DFT results

With HSE06 on r²SCAN+rVV10 geometries, we obtain for an unsupported 6-cation-layer (001) slab cleaved from ferroelectric o-ZrO2 (Pca21) (polar axis c, with 1 × (O replaced by NH) on each face per 27 Å² cell, faces named by its polarization as cut) (remark: not checked against measurements; the film left that phase as it relaxed, and what it became depends on the search; rough, as the bare film leaves this phase) an energy change from the bare film (per O replaced by NH, taking up NH3 and giving off H2O, negative if favorable) of 0.810 eV. Calculations on an isolated neutral Pt–Pb atom pair (lowest electronic state found, relative to the separate atoms) with scalar-relativistic PBE0 (remark: not checked against measurements; lacks spin-orbit coupling, which matters here) yield an interaction energy (2 Å apart) of -0.281 eV and an interaction energy (2.2 Å apart) of -3.063 eV. Calculations on an In atom (with a share of the trapped electrons; neighbours O at 2.11, 2.12 and 2.21 Å; nearest metal Zn at 2.64 Å; 1.87 Å from the defect) at an O vacancy (charge 0; the missing O was bonded to 2 In and 1 Zn; nearest metals Zn at 1.6 Å, In at 1.9 Å, In at 2.5 Å, Ga at 3.0 Å and Ga at 3.5 Å) in low-density a-InGaZnO4 model with ρ = 4.75 g·cm⁻³ with r²SCAN ΔSCF (remark: not checked against measurements; a learned potential made the glass) yield a core-level In 3d binding-energy shift (relative to its element's mean in the defect-free film) of -0.15 eV. Calculations on cubic Au2HfAl (Fm-3m, No. 225) (r2SCAN structure) with PBEsol + Boltzmann transport with a constant relaxation time (remark: the same calculation in r2SCAN missed its lab check on Hall coefficients for a constant mean free path; the lattice has imaginary phonons at 295 K in one or more functionals) yield an ordinary weak-field Hall coefficient at 295 K (negative if electron-like) of -3.72 ×10⁻¹⁰ m³/C. Calculations on gaseous CMe4 (name: neopentane) with ωB97X-D3(BJ) yield a zero-point energy of 4.362 eV. Calculations on the Σ17 [1-10](223) STGB of an fcc silver bicrystal with DFT-r2SCAN (remark: a lower structure may exist) yield a radius of the largest interstitial hole, to the nearest nucleus of 2.24 Å. Calculations on an O atom (in C2H8AlHfO3; bonded to H and Hf; accepting an H bond from O) of the adsorbed product of the step Hf-O-H* + AlMe3 → Hf-O-AlMe2* + CH4 (earlier: HfCl4 binds at O-H and loses Cl as HCl, then H2O replaces the grafted group's Cl with OH, releasing HCl (three times)) on (101) surface of α-cristobalite SiO2 with a single-silanol density of 4.9 nm⁻² (coverage 0.61 per nm²) with r²SCAN ΔSCF on r²SCAN+rVV10 geometries (remark: not checked against measurements; the product may have lower forms) yield a core-level O 1s binding-energy shift (relative to O bonded to 2 H in gaseous H2O) of -1.96 eV, an initial-state part of the O 1s shift (relative to O bonded to 2 H in gaseous H2O) of 0.60 eV and a final-state (screening) part of the O 1s shift (relative to O bonded to 2 H in gaseous H2O) of -2.56 eV. With r²SCAN-D4/SMD//B3LYP-D4 with no outer waters, we obtain for the aqueous conversion of [FeCl2(H2O)4] (octahedral, quintet) to [FeCl2(H2O)2] (tetrahedral, quintet) (balanced by liquid water) (remark: not checked against measurements) a standard Gibbs energy change at 25 °C of -8.2 kJ/mol. With DFT-PBEsol, we obtain for Cl segregant at the N-terminated Mo(110)/TiN(111) coincidence interface (one solute atom per 0.98 nm², matched at 14:13 surface cells, rotated by 0.8°, TiN strained by 0.2% and -2.7%) (remark: the same calculation in r2SCAN missed its lab check; an idealized interface, with no sites tried inside the TiN; the fracture surfaces are metastable) a Rice-Wang change in the work of separation per solute atom (negative if embrittling) (solute on the TiN fracture surface) of -3.12 eV. With DFT-r2SCAN, we obtain for an O atom (neighbours Ga at 1.85 Å (which has 3 O), Ga at 1.87 Å (4 O), Ga at 2.06 Å (6 O); 2.7 Å from the defect) at an O vacancy (charge +1; the missing O was bonded to 1 In and 2 Ga; nearest metals Ga at 1.5 Å, Ga at 1.9 Å, In at 2.4 Å, Ga at 3.5 Å and Ga at 3.5 Å) in amorphous ternary oxide containing indium and gallium in a mole ratio of 1 to 2 (remark: a learned potential made the glass; this form is never the stable one in HSE06) a net s spin on the atom (in its PAW sphere) of 0.003 electrons and a net p spin on the atom (in its PAW sphere) of 0.066 electrons. Calculations on Cd-doped GaN (P63mc, 2.08% of Ga sites substituted, 9.2×10²⁰ cm⁻³) (periodic array of neutral dopants, at the undoped r2SCAN lattice, no spin-orbit coupling) with TASK on r²SCAN geometries (remark: not checked against measurements) yield a spectral weight kept by the unfolded band (at the Fermi surface) of 64 %, a share of the band on Cd (at the Fermi surface) of 6.2 % and a share of the band on the replaced atom before doping (at the Fermi surface) of 0.5 %. Calculations on monoclinic Hf0.5Zr0.5O2, space group P21/c, doped with gadolinium (6.25% of cation sites) and containing 1.56% compensating oxygen vacancies (clamped to the polar phase's (001) plane at -3% biaxial strain, in its own lowest orientation, one quasi-random Hf15Zr15Gd2O63 cell) with r²SCAN+rVV10 yield a density of 8.237 g/cm³ and an effective polar phonon frequency of 365 cm-1. Calculations on an O atom (bonded to 4 In; 3.56 Å from the defect) at interstitial H (charge -1; as H on metal; nearest metals In at 1.9 Å, In at 1.9 Å, In at 2.7 Å, In at 2.7 Å and In at 3.4 Å) in glassy In2O3 with HSE06 on r²SCAN geometries (remark: such values missed their lab check; a learned potential made the glass; usually not the lowest form at this charge; includes a lasting rearrangement of the glass) yield a quadrupole coupling C_Q of ¹⁷O of 2.80 MHz. With HSE06-D3(BJ)//r²SCAN+rVV10 with a ωB97M-V cluster correction, we obtain for the etch step (*Si)GeCl3 + HCl(g) → *SiH + GeCl4(g) (HCl breaking the last Ge-Si back bond; once the site has reacted with 2 Cl2) on Si0.5Ge0.5(100)-(2×1), with one Cl on each dimer atom (at a site where one Ge atom starts bonded to Cl at 2.17, Cl at 2.17, Cl at 2.17, Si at 2.52 Å, 1.22 nm² cell) (remark: not checked against measurements; includes the strain of a crowded layer; one random arrangement of the alloy) an adsorption energy before reaction (negative if bound) of -0.20 eV, a reaction energy (from the separated reactants to the separated products) of -1.83 eV, a reaction energy (from the separated reactants to the adsorbed products, before desorption) of -2.21 eV and a desorption energy of the gaseous product of 0.38 eV. With r²SCAN+rVV10, we obtain for an N atom (bonded to O and N, and to Rh of the surface) of intact adsorbed N2O on bare Rh(111) (coverage 1.01 per nm²) (remark: at best metastable, as a reacted form is lower) a bond length N-O of 1.20 Å, a bond length N-N of 1.35 Å, a bond length N-Rh (to the surface) of 1.96 Å and a height above the adsorbate-free surface's top heavy atom of 1.9 Å. With ωB97M-V//ωB97X-D3(BJ), we obtain for the unimolecular decomposition SnF(NH2)⁻ → F + Sn(NH2)⁻ in vacuum (remark: not checked against measurements) a dissociation energy at 0 K of 5.26 eV. Calculations on loss of F⁻ from gaseous CFClBrI⁻ to give CClBrI with ωB97M-V//ωB97X-D3(BJ) (remark: not checked against measurements) yield a dissociation energy at 0 K of 2.72 eV. With DFT-PBEsol, we obtain for polar Pca2₁ orthorhombic Hf0.5Zr0.5O2 ((001) film at 0% biaxial strain, one quasi-random Hf16Zr16O64 cell) (remark: not checked against measurements) a computed band gap of 4.0 eV. Calculations on the silicon vacancy on the Pd/Si-terminated (0001) face of Pd2Si in the Fe2P structure (ideal cut, lowest-energy termination) with DFT-r2SCAN (remark: not checked against measurements; the vibrations may not be converged with the k-points; the crystal distorts easily, so it may depend on the cell; may be far off, as the crystal is nearly unstable) yield a Vineyard attempt frequency of 36 THz. Calculations on SiF3CH3* → CH3* + SiF3* on W(110) with r²SCAN+rVV10//rev-vdW-DF2 (remark: not checked against measurements) yield a reaction energy (each species adsorbed separately) of -1.38 eV. Calculations on the P21/c phase of HfO2 (clamped to the polar phase's (101) plane at 0% biaxial strain, in its own lowest orientation) with DFT-r2SCAN (remark: not checked against measurements; the monoclinic phase is strongly distorted) yield a mean optical permittivity of 4.49. Calculations on hcp Ru(10-10) roughened by a two-layer-high mound of about one monolayer of its own atoms (cut with its top layer 0.78 Å above the next, 92 Å² surface cell) with DFT-r2SCAN (remark: not checked against measurements) yield a fraction of reflected electrons that keep their in-plane wavevector of 0.24 and a fraction of electrons reflected into another band of 0.59. With transition-state theory on r²SCAN on r²SCAN+rVV10 geometries, we obtain for one N2 molecule in amorphous SiOCN with 11% H (modelled as Si40O40N18C10H14) (remark: not checked against measurements; the glass is a bond-switching model; for the intact gas, which may also react with the glass; uncertain by an order of magnitude or more; a real film may be far more permeable) a log10 of the permeability in mol/(m s Pa) (dilute gas, 25 °C, median over 5 cells) of -34.2, a log10 of the permeability in mol/(m s Pa) (dilute gas, 200 °C, median over 5 cells) of -27.1 and a log10 of the permeability in mol/(m s Pa) (dilute gas, 400 °C, median over 5 cells) of -23.4. With r²SCAN-D4//ωB97X-D3(BJ), we obtain for the addition reaction MoOCl3 + NH3 → Mo(NH2)(OH)Cl3 in the gas phase (remark: not checked against measurements) an activation enthalpy at 298 K (from separated reactants, doublet path) of 83.3 kJ/mol.